Calculated properties

Crystal; Space group; Case; experimental value; Functional; Remark; Result
rhombohedral YNiCuZn intermetallic; R3m, #160; (11-20) surface, 6.2 Å film; -; r²SCAN; -; "mean distance to the nearest neighbour 2.482 Å; distance between the film's outermost nuclei 4.140 Å; shortest distance between two atoms 2.346 Å"
AlB3N2P2; Cm; sheet, 2 layers; -; r2SCAN+D3(BJ); doubtful; electron affinity 3.68 eV
anatase (TiO2); -; (1 1 0) surface, 6.7 Å film; TiO2 (anatase, I41/amd): mean surface energy 0.74 J/m² (anhydrous surface); WC; doubtful: it includes the strain energy of another functional's geometry; surface energy 1.36 J/m2
monoclinic PdAgF4 (palladium silver fluoride); P21/c, #14; (0 0 1) surface, 5.6 Å film; -; r²SCAN; doubtful: a missing or small moment may come from starting with too little spin, or none; density of states within about 0.2 eV of the Fermi level 0.922 states/eV per atom
orthorhombic TiNb2Mo3 intermetallic; Cmm2, #35; v_Mo[0] defect (next to 8 Mo), 24-atom cell; -; OFR2; -; density of states within about 0.4 eV of the Fermi level 1.090 states/eV per atom
monoclinic Ta2WMo6 intermetallic; C2/m, #12; -; -; HSE06; doubtful: it includes the strain energy of another functional's geometry; formation energy -0.10 eV/atom
trigonal ordered Ga0.125Al0.875P; P3m1, #156; v_P[0] defect (site 4 of 8), 64-atom cell; -; r²SCAN; -; "mean outward shift of the defect site's first shell of neighbours -0.158 Å; largest shift of a host atom 0.380 Å"
trigonal Co2Ag3Cu intermetallic; P3m1, #156; (11-20) surface, 5.4 Å film; -; GGA-PBEsol; -; "density of states within about 0.2 eV of the Fermi level 0.733 states/eV per atom; spin polarisation near the Fermi level -54.48 %; largest spin moment on one atom 1.812 μB"
orthorhombic Hf6In5Sb (hafnium indium antimonide); Cmmm, #65; (0 1 0) surface, 13.2 Å film; -; GGA-PBEsol; -; work function 3.92 eV
SnSSe; P2/m; -; -; PET-OMat-S+D3(BJ) (machine-learned potential); -; volume 24.3 Å³/atom
monoclinic FeAsO4; -; Ti_Fe defect, 1 in 8; -; r2SCAN+rVV10; "not the ground state; doubtful: it includes the strain energy of another functional's geometry"; substitution energy -4.54 eV
hexagonal V4N2PAs; P-6m2, #187; (11-20) surface, 7.5 Å film; -; HSEsol; -; density of states within about 0.2 eV of the Fermi level 0.328 states/eV per atom
monoclinic TaV5C4 (tantalum vanadium carbide); C2/m, #12; (1 0 0) surface, 18.4 Å film; -; MACE-MPA-0 (machine-learned potential); -; surface energy 2.21 J/m2
monoclinic In5GaTeSe5; Cm, #8; 2D form, 1 layer; -; r2SCAN+D3(BJ); doubtful; electron affinity 4.15 eV
Hf4S2Se5Te; Pm; As substituting for Se (site 4 of 5), 1 in 20; -; r2SCAN+D3(BJ); -; "lattice constant a 6.479 Å; lattice constant b 3.733 Å; lattice constant c 12.53 Å; mean distance from the doped site to its 3 nearest neighbours 2.639 Å; change in volume per atom -0.979 %"
orthorhombic AlSiP3; Pnma, #62; (0 0 1) surface, 6.1 Å film; -; HSE03; -; calculated smallest direct gap 1.909 eV
triclinic ordered SiSe0.25S0.75; P1, #1; -; -; r2SCAN+rVV10; -; "density 2.629 g/cm³; mean distance to the nearest neighbour 2.172 Å; lattice constant a 5.176 Å; lattice constant b 5.176 Å; lattice constant c 7.068 Å; mean distance from Se to its 2 nearest neighbours 2.286 Å"
hcp Sn; P63/mmc, #194; (0001) surface, 21.3 Å film; Sn (I41/amd): mean surface energy 0.685 J/m² (at the melting point); MS0; -; surface energy 0.45 J/m2
SrZn2Al2 intermetallic; -; (100)-oriented film, about 8 Å thick (on the ordered crystal's own axes), with Ga for the outermost Al; -; GGA-PBEsol; -; "mean distance to the nearest neighbour 2.683 Å; height between the outermost atoms 6.432 Å; distance from a replaced site to the nearest atom of the rest of the film 2.531 Å"
rhombohedral Ta3W intermetallic; R-3m, #166; (0001) surface, 5.6 Å film; -; r2SCAN+SOC; -; work function 3.77 eV
trigonal Cd6S2Se3Te; P31m, #157; -; -; Stillinger-Weber (force field); -; "elastic constant C44 29.45 GPa; Poisson's ratio (Hill average) 0.254; longitudinal speed of sound in a polycrystal 4.175 km/s; transverse speed of sound in a polycrystal 2.399 km/s; elastic Debye temperature 262.4 K"
tetragonal Pt9Cu2Ga intermetallic; P4/mmm, #123; v_Pt[0] defect (site 1 of 4), 48-atom cell, from the pure elements; -; r²SCAN; -; formation energy 0.62 eV
CrFeRh14; P4/mmm; neutral Fe-on-Rh antisite (site 2 of 5), 32-atom cell; -; r²SCAN; -; "mean outward shift of the defect site's first shell of neighbours -0.007 Å; largest shift of a host atom 0.013 Å"
hexagonal Sc2N (scandium nitride); P63mc, #186; (11-20) surface, 9.6 Å film; -; r²SCAN; -; work function 3.13 eV